Crystal  Space group  System  Functional  Result
ordered GaSe0.75S0.25  P63mc  at 3 GPa  DFT-LDA  theoretical band gap 0.9 eV
hafnium(IV) oxide  Pbcn  under uniaxial strain of -1.5% in the [001] direction  SevenNet-0 (machine-learned potential)  elastic strain energy 1.823 meV atom⁻¹; tension-positive uniaxial stress -3.137 GPa
ordered In0.25Ga0.25Al0.5P0.5Sb0.25As0.25  Cm  (010) plane strained biaxially by -2%  PBE0  theoretical minimum direct energy gap 1.430 eV
barium nickel trioxide  P63mc  -  DFT (PBEsol)  theoretical minimum direct energy gap 1.192 eV
Bi2TaPO8  P2/c  -  SevenNet-l3i5+D3(BJ) (machine-learned potential)  V/N 14 Å³ per atom
CrPdP  P-62m  parallel spin configuration  r2SCAN meta-GGA  magnetic moment 1.1 μ_B/atom
Pd5As  C2/m  -  r2SCAN meta-GGA  E_form -0.3 eV atom⁻¹
ScTa2Sn4  I4/mmm  -  r2SCAN meta-GGA  near-Fermi-level density of states (DOS, window half-width ≈ 0.2 eV) 0.684 states/eV per atom